Crystal & Case & Method & Remark & Result \\
\hline
amorphous Ga-Zn-O with Ga:Zn = 1:2 & O atom (bonded to 1 Ga and 3 Zn; 2.99 Å from the defect) at an O vacancy holding one H (charge +1; as H on metal; the missing O was bonded to 1 Ga and 3 Zn; nearest metals Ga at 1.7 Å, Zn at 2.2 Å, Zn at 2.3 Å, Zn at 2.6 Å and Zn at 3.4 Å) & LAK on r2SCAN geometries & such values missed their lab check; a learned potential made the glass & quadrupole coupling C_Q of ¹⁷O -3.70 MHz \\
SiO$_{2}$/4H-SiC(11$\bar{2}$0) stack & C atom (bonded to 3 Si at 1.84 to 1.85 Å; 2.3 Å from the defect's centre; 2.2 Å into the 4H-SiC from the interface) at a Si vacancy with added 2 H (charge -1; spin moment 1 μB; 2.1 Å into the 4H-SiC from the interface) in a stack & PBEsol ΔSCF on HSE06 geometries & atoms' shifts narrowly missed their lab check; one small model of the interface; includes a move of the unpaired electrons, which photoemission may not show & final-state (screening) part of the C 1s shift (relative to the same atom without the defect) -1.15 eV \\
the gas-phase protolysis Pt(CH2CHCH2)2 + HBr → Pt(CH2CHCH2)Br + CH3CHCH2 & - & transition-state theory with Eckart tunneling on ωB97M-V//ωB97X-D3(BJ) & this method missed its lab check on rates & log10 of the rate constant in cm³ molecule⁻¹ s⁻¹ (100 °C, high-pressure limit) -21.1; log10 of the rate constant in cm³ molecule⁻¹ s⁻¹ (200 °C, high-pressure limit) -19.4; log10 of the rate constant in cm³ molecule⁻¹ s⁻¹ (300 °C, high-pressure limit) -18.3; log10 of the rate constant in cm³ molecule⁻¹ s⁻¹ (400 °C, high-pressure limit) -17.5 \\
gas-phase reaction TiCl4 + NH3 → TiCl3(NH2) + HCl & - & PBE0-D3(BJ) & not checked against measurements & reaction entropy at 298 K and 1 bar 22 J/(mol K) \\
unmodified silver (111) & ordered monolayer of the alkyne C12H5F17 (R-C≡CH → RCC* + ½ H2, R = 1H,1H,2H,2H-perfluorodecyl), coverage 3.47 molecules nm⁻², 1 per surface cell & rev-vdW-DF2 & this kind of calculation missed its lab check; such tilts were far too large & tilt of the tails from the surface normal 36 degrees \\
gaseous Mn(SiH3)(CO)5 & name: pentacarbonyl(silyl)manganese & ωB97X-D3(BJ) & - & zero-point energy 1.898 eV \\
thermal ALD of NiSi on Ni/Si-terminated NiSi(010) (axes b < a < c) from Ni(CO)4, then SiHCl3, then H2 & doses: 10 Pa for 2 s then 100 Pa for 10 s then 100 Pa for 10 s, with 5 s purges & a mean-field microkinetic model on optB88-vdW//rev-vdW-DF2 (worse than guessing on published processes) & this model missed its lab check; growth from the precursor alone may be false; the model has no sink for the precursor's carbon, so any that stays limits growth; saturation is unsure, as dense layers rebuild the surface; unlimited, CVD-like growth from an endless supply of gas, off the film's composition & net Ni growth per cycle (100 °C) 15 atoms/nm²; net Si growth per cycle (100 °C) 0.00 atoms/nm² \\
hydroxylated α-cristobalite SiO$_{2}$(101) (single silanols, 4.9 OH/nm²) & band of the bend of OH bonded to Hf (the lower in wavenumber of 2 such; one mode per cell) at the reacting site after the step O-Hf(NEtMe)(OH)2* + H2O → O-Hf(OH)3* + HNEtMe (earlier: Hf(NEtMe)4 binds at O-H and loses NEtMe as HNEtMe, then H2O replaces the grafted group's NEtMe with OH, releasing HNEtMe (twice)), A$_{cell}$ = 1.6 nm² & r2SCAN+rVV10 & not checked against measurements; the product may have lower forms; less sure, as it couples to atoms that were held & infrared intensity (per cell, field normal to the surface) 0.8 km/mol \\